DFT results

At the r2SCAN+rVV10 level, the reaction AlCl3(g) → AlCl2* + Cl* (dissociative adsorption; AlCl2 goes to the C atom and Cl to the Si atom) at two bonded surface atoms (bare Si and bare C) on 4H-SiC(11-20) with all other surface sites terminated by H (1.07 nm² cell) (remark: the saddle covers only a later part of the step) shows a Al-C distance at the transition state (a bond that the reaction forms) of 1.99 Å, a Cl-Si distance at the transition state (a bond that the reaction forms) of 2.15 Å and a Al-Cl distance at the transition state (a bond that the reaction breaks) of 2.79 Å.